Computed values

| crystal | space group | case | method | net Bader charge on P in the ground state [e] | P Bader charge variation ΔQ with respect to the perfect lattice [e] |
|---|---|---|---|---|---|
| zinc-blende InP | F-43m | O on P's site, charge +1, atom: P with 4 In at 2.56 to 2.59 Å, 4.1 Å from the defect | r²SCAN | -0.82 | 0.00 |